Simulation summary

[r2SCAN, for its lowest face] Ba3In2Sn2 (space group Immm): surface formation energy per unit area = 0.30 J m⁻², electron work function = 1.85 eV
[r2SCAN, for its lowest face] NaCl: surface formation energy per unit area = 0.20 J m⁻², surface IP = 7.01 eV